Simulation summary

crystal; space group; method; shear modulus [GPa]; Young's modulus [GPa]; Poisson ratio; density [g/cm³]; hydrostatic bulk modulus [GPa]; universal anisotropy index
Ta₄GaGeC₂; P6̄m2; r2SCAN meta-GGA; 103; 266; 0.29; 13; 214; 1.2